4H-SiC, chlorine incorporated on the carbon sublattice next to vanadium incorporated on the silicon sublattice, 4H polytype, charge +3, spin 1/2, on the quasi-cubic site of C and the quasi-cubic site of Si, about Cs symmetry, nucleus: C with 3 Si at 1.87 to 1.92 Å and 1 V at 1.88 Å, 1.88 Å from the atom with the most spin | DD-PBE0 on HSE06 geometries | ¹³C Fermi contact term a: -14.8 MHz | axial component b of the carbon-13 hyperfine tensor (A∥ = a + 2b): -1.86 MHz | integrated spin magnetization in the atom's Voronoi volume: -0.041 electrons
zinc-blende GaP (F-43m), interstitial As, in the lowest form on its migration path | r2SCAN (remark: a rival form or path lies close; not checked against measurements) | ΔV_rel (q = +1, E_F = E_V): 28.4 Å^3 | relaxation volume for q = +1, E_F at the CBM: 25.4 Å^3